First-principles data

According to HSE, Rb6RuF12 (#148) has a calculated least direct gap of 0.12 eV. At the r2SCAN+U level, Sr2Fe2O5 (#55) shows a shear modulus of 57.9 GPa, a Young's modulus of 150 GPa, a Poisson ratio of 0.30, a density of 5.22 g/cm³, a hydrostatic bulk modulus of 122 GPa and a universal anisotropy index of 1.1.